DFT results

r2SCAN+rVV10 run on Fm-3m SrO(100) on Cmcm CaPtO3(110) finished: interfacial work of separation = 0.925 J/m2, minimum distance across the interface d_min = 2.42 Å, interface dipole barrier = -1.34 eV
r2SCAN+rVV10 run on MgAl2O4(110)/CoF2(100) junction finished: interfacial work of separation = 1.51 J/m2, minimum distance across the interface d_min = 1.88 Å, interface dipole barrier = 0.869 eV
r2SCAN+rVV10 run on Pt(111)/NiB(111) junction finished: interfacial work of separation = 4.20 J/m2, minimum distance across the interface d_min = 2.02 Å, contact potential difference Φ(Pt) − Φ(NiB) = 0.474 eV
r2SCAN+rVV10 with HSE06 band edges run on Al(100) contact to ZnGa2O4(100), fit 4 (remark: this method failed a lab check: a barrier's change between two metals on one substrate) finished: n-SBH = 0.179 eV, p-SBH = 4.24 eV
derived from HSE06 and from an estimate of the branch point (r2SCAN+rVV10) run on Hg4InGa7O16 (C2/m, monoclinic) finished: shifted branch point energy E_BP above the conduction band edge = 0.93 eV
r2SCAN run on CsScHf3Zr8N16 (R-3m, rhombohedral) finished: shear modulus G = 32 GPa, Young's modulus E = 84 GPa
r2SCAN+rVV10 run on Ti(0001)/GaS(0001) junction (remark: this method failed a lab check: work of separation) finished: interfacial work of separation = 2.43 J/m2
r2SCAN+rVV10 with HSE06 band edges run on Bi2Te3(0001)/cubic ZnS(110) junction finished: valence band step from ZnS to Bi2Te3 = 1.12 eV, conduction band step from ZnS to Bi2Te3 = -2.03 eV